Rh2Pt8Sb (space group C2/m) | r2SCAN | unscreened plasma frequency 3.50 eV | rms band velocity at the Fermi level 2.61 ×10⁵ m/s | product of electrical resistivity ρ and carrier mean free path λ 12.1 ×10⁻¹⁶ Ω m² | minimum plasma frequency 3.21 eV | plasma frequency along the direction where it is highest 3.87 eV | ρλ along the most favorable axis 9.58 ×10⁻¹⁶ Ω m²